First-principles data

r2SCAN meta-GGA predicts that MoIr5RhGa (space group No. 47) has a mean bond length at the Ir site for 12-fold coordination of 2.720 angstrom.

r2SCAN meta-GGA predicts that Mo8IrRuPt4Ni2 (space group Imm2) has a mean bond length at the Ir site for 12-fold coordination of 2.752 angstrom.

r2SCAN meta-GGA predicts that Ir2Rh3Pt2 (space group No. 12) has a mean bond length at the Ir site for 12-fold coordination of 2.718 angstrom.

r2SCAN meta-GGA predicts that V3Ni2Ir (space group C2/m) has a mean bond length at the Ir site for 12-fold coordination of 2.611 angstrom and a mean bond length at the Ni site for 12-fold coordination of 2.586 angstrom.